DFT results

Compound, Space group, Functional, Remark, Formation energy [eV/atom]
TaNi5, Cmmm, OFR2, doubtful: it includes the strain energy of another functional's geometry, -0.23
HfTa2W3, Cmm2, r²SCAN, -, 0.06
Sr2Pt2Sn, Immm, r²SCAN, -, -0.93
BaScSe2F, P4/mmm, r²SCAN, -, -2.77
InGa4P4Sb, R3m, PET-OMAD-S (machine-learned potential), -, -0.24
BaSiTe3, P-1, MACE-MPA-0 (machine-learned potential), -, -0.76
ScAgZn2, F-43m, PBEsol+SOC, -, -0.28
SrMgAu2In2, P-3m1, optPBE-vdW, -, -0.53
Ti2V2CN3, Cmmm, r2SCAN+rVV10, -, -1.46
TlInCl3, R3, PET-OMAD-S (machine-learned potential), -, -1.01
NbMo, Imma, PBEsol, -, -0.12
Ni2AgAl3, Cmmm, HSE06, -, -0.44